According to r2SCAN meta-GGA, rhombohedral Pb<sub>2</sub>Si<sub>3</sub> [R-3m] (on the lattice of Sn2Si3) has a DOS within ~0.2 eV of E<sub>F</sub> of 0.051 states/eV per atom.
At the B1WC level, monoclinic PdGeS<sub>4</sub> [P2/m] shows a calculated energy gap of 1.14 eV.
At the DFT (PBEsol) level, Co5Ga [Cmmm] shows a bulk modulus K of 214 GPa.
At the HSE06 hybrid DFT level, rhombohedral CdMg<sub>3</sub>SeTe<sub>3</sub> [R3m] (at 2 GPa) shows a calculated direct band gap of 2.256 eV.